Calculated properties

tetragonal niobium phosphide [I41md], neutral P vacancy (V_{P}), under +1% of biaxial strain in the (001) plane, 36-atom cell, P-rich by DFT (PBEsol) (remark: doubtful) → E_f 4.44 eV
monoclinic VNb4Ta3N8 [Cm], neutral vanadium antisite on the Nb site (site 4 of 4), 32-atom cell by r²SCAN+SOC → density of states within about 0.4 eV of the Fermi energy 0.099 states/eV per atom